When Pt4Si3Ge [Pm] is calculated with GGA-PBEsol, the mean distance from Si to its 8 nearest neighbours is 2.617 Å and the mean distance from Ge to its 8 nearest neighbours is 2.655 Å.